Crystal, System, Functional, Remark, Result
hydroxylated α-cristobalite SiO2(101) with 4.9 single silanols per nm², "reaction O-Mg(C5H5)* + NH3 → O-Mg(NH2)* + CpH (co-reactant's ligand exchange; following O-H* + MgCp2 → O-Mg(C5H5)* + CpH; the grafted Mg is bonded to one O and one OH of the surface), 1.63 nm² simulation cell", HSE06-D3(BJ)//r2SCAN+rVV10, not checked against measurements, "E_ads before reaction (negative = bound) -1.08 eV; reaction energy at the most stable site found, from separated reactants to separated products 1.17 eV"
otherwise H-passivated Si(111) surface, "reaction GeH4(g) → GeH3* + H* (dissociative adsorption) at two neighbouring top atoms (bare Si and bare Si), 1.15 nm² simulation cell", HSE06-D3(BJ)//r2SCAN+rVV10, not checked against measurements, E_ads before reaction (negative = bound) -0.27 eV; E(product) − E(separated reactants) -2.77 eV
"GaN (0001) surface, 2×2, Ga adatoms, otherwise adsorbate-free", "reaction GaCl3(g) → GaCl2* + Cl* (dissociative adsorption; GaCl2 goes to the Ga adatom and Cl to the Ga rest atom) at an adatom and the nearest rest atom (bare Ga and bare Ga), 1.05 nm² simulation cell", HSE06-D3(BJ)//r2SCAN+rVV10, not checked against measurements, E_ads before reaction (negative = bound) -3.45 eV; E(product) − E(separated reactants) -3.87 eV
β-Si3N4(0001) with 6.0 NH2 and 6.0 NH per nm², "reaction N-H* + Si(nPr)Cl3 → N-Si(nPr)Cl2* + HCl (first ligand exchange), 1.50 nm² cell", r2SCAN+rVV10, not checked against measurements, "E_ads before reaction (negative = bound) -0.54 eV; reaction energy at the most stable site found, from separated reactants to separated products -0.22 eV"
"clean Ge(001)-2×1, strained by −3.0% in its plane", "reaction SiHCl3(g) → SiHCl2* + Cl* (dissociative adsorption; the two halves go to the two atoms of one dimer) at whichever two nearby dimer atoms give the lowest path (bare Ge and bare Ge), 2.41 nm² cell", r2SCAN+rVV10, not checked against measurements, E_ads before reaction (negative = bound) -0.40 eV; E(product) − E(separated reactants) -1.61 eV
"m-HfO2(-111), clean surface", "ligand transfer O* + NbF5 → O-NbF4* + F*, which hands F to a top Hf atom (originally bonded to 6 O), in-plane supercell area: 1.31 nm2", rev-vdW-DF2//r2SCAN+rVV10, not checked against measurements, "E_ads before reaction (negative = bound) -2.95 eV; energy of the product relative to the separated reactants -2.83 eV; ΔE_rxn (separated reactants → product, most favourable site found) -3.20 eV"
otherwise hydrogen-covered 4H-SiC(11-20), "reaction H(g) + NH2* → NH* + H2(g) (abstraction by a radical) at a surface Si atom, neighbouring C capped by H, 1.07 nm² simulation cell", ωB97M-V//r2SCAN+rVV10 with a CCSD(T) cluster correction, not checked against measurements, "E_ads before reaction (negative = bound) 0.01 eV; reaction energy with both reactants and products at infinite separation 0.27 eV; pre-desorption reaction energy, from separated reactants to adsorbed products 0.20 eV; E_des of the gaseous product 0.07 eV"
otherwise H-covered Si(001)-2×1, "reaction SbH3(g) → SbH2* + H* (dissociative adsorption) at the two atoms of one dimer (bare Ge and bare Ge), 2.36 nm² cell", HSE06-D3(BJ)//r2SCAN+rVV10 with a ωB97M-V cluster correction, not checked against measurements, E_ads before reaction (negative = bound) -0.89 eV; E(product) − E(separated reactants) -2.33 eV
"hydroxylated α-Al2O3 substrate, (0001) face, bridging OH site density 15.3 nm⁻²", "reaction O-H* + SiMe3(OEt) → O-SiMe3* + EtOH (first ligand exchange), 1.37 nm² simulation cell", HSE06-D3(BJ)//r2SCAN+rVV10, not checked against measurements, "E_ads before reaction (negative = bound) -0.91 eV; reaction energy with both reactants and products at infinite separation 1.46 eV; reaction energy at the most stable site found, from separated reactants to separated products -0.18 eV; pre-desorption reaction energy, from separated reactants to adsorbed products 0.70 eV; E_des of the gaseous product 0.75 eV"
δ-ZnCl2(100) surface, "ligand transfer Cl* + H(Me2amd) → Me2amd* + HCl (Me2amd = N,N'-dimethylacetamidinate), which hands Me2amd to a top Zn atom (originally bonded to 4 Cl), in-plane supercell area: 1.82 nm2", r2SCAN+rVV10, not checked against measurements, "E_ads before reaction (negative = bound) -1.11 eV; overall reaction energy for the lowest-energy surface structure found, separated reactants to separated products 0.29 eV"
clean Ge(001)-2×1, "reaction SiH3CH3(g) → SiH2CH3* + H* (dissociative adsorption; SiH2CH3 goes to the Ga atom and H to the Ge atom) at the two atoms of one dimer (bare Ge and bare Ga), 2.56 nm² cell", rev-vdW-DF2//r2SCAN+rVV10, not checked against measurements, "E_ads before reaction (negative = bound) -0.37 eV; reaction energy ΔE, separated reactants → product, at the most favorable site found -0.77 eV"